| formula | system | theory | remark | ΔE vs. F(ads) [eV] |
|---|---|---|---|---|
| F absorbed interstitially just under the Si-terminated TaSi<sub>2</sub>(10-12) surface | least tightly bound of 5 adsorbed F per cell (4.9 per nm²), incorporated at its most favorable site up to 2.15 Å into the slab, with the others kept on the surface | RPBE on rescaled rev-vdW-DF2 geometries | the same calculation in rev-vdW-DF2 missed its lab check on pure metals; a host atom moved far off its site | 3.63 |